r2SCAN+rVV10 on rescaled r2SCAN geometries gives one N atom captured by the Al monovacancy in NiAl (Pm-3m) (N with 2 Ni and 3 Al neighbors, one Ni having left its site to become an antisite on the Al sublattice) (remark: not checked against measurements; the lone vacancy reconstructs, with one Ni atom moved from its own site to a site of Al) a vacancy trapping energy of interstitial nitrogen neglecting zero-point energy (positive when trapping is favorable) of 1.19 eV and an Eb(N–vacancy) for interstitial N (positive = bound, incl. r²SCAN ZPE) of 1.19 eV.
r²SCAN predicts that P-4m2 Si3Ge doped with 1.5×10²¹ cm⁻³ B (12.5% of the Ge sites) (ordered alloy supercell, periodic charge-neutral doping, pristine r2SCAN lattice constants, SOC not included) (remark: not checked against measurements) has a Fermi level position below the valence band maximum of the undoped host at the same hole concentration with a jellium background of 0.428 eV.
GGA-PBEsol predicts that the band of the antisymmetric Si-Cl stretch of Cl bonded to Si (2 modes per cell) at the reacting site after the step SiCl2(g) + Cl* → SiCl3* (at a surface Si atom) on Cl-covered Si(110) surface (1.3 nm² supercell) (remark: the product may have lower forms) has an average length of the stretching bonds of 2.043 Å.
RPBE//r2SCAN+rVV10 predicts that the reaction Al* + 3 F* + SiH4(g) → Al vacancy + AlHF2(g) + SiH3F(g) at a top Al atom (originally bonded to 5 F) on α-AlF3(01-12) at its fivefold site (1.92 nm² cell) (remark: r2SCAN+rVV10 missed its lab check on which materials etch) has an energy change of the overall reaction per etched atom of 3.69 eV.
r2SCAN-D4//ωB97X-D3(BJ) gives H-atom loss on electron ionization of gaseous GeH3(NCO) (products: GeH2(NCO)⁺ + H + 2 e⁻) (remark: not checked against measurements) a 0 K thermochemical limit for the reaction of 11.29 eV.
PBE0-D3(BJ) predicts that the gas-phase reaction ZrCl3(dmp) → ZrCl3 + dmp (dmp: 3-dimethylaminopropyl) (remark: not checked against measurements) has a bond dissociation enthalpy, ΔH_298 of 354.4 kJ mol⁻¹ and a reaction entropy change at 298 K, 1 bar of 216 J/(mol K).
TASK on r2SCAN+rVV10 geometries predicts that a short-circuited Mo(110)/Hf0.5Zr0.5O2(001)/Mo(110) capacitor with a polar Pca2_1 film (abrupt single-domain model, ordered alloy of 8 cation layers, bcc Mo coherently strained to the film, cubic fluorite as the polarization reference, full Al substitution of the terminal cations and 1/2 O vacancies per terminal cation at the top interface, polarized downward) (remark: not checked against measurements) has an internal electric field along the film normal (positive along the polarization) of -7.4 MV/cm.
transition-state theory on RPBE with r2SCAN+rVV10's prefactor gives an individual Co atom on the (111) surface of Au (remark: the same calculation in r2SCAN+rVV10 missed its lab check on barriers) a k_hop per path along the easiest direction (T = 25 °C) of 1.3e+11 s⁻¹.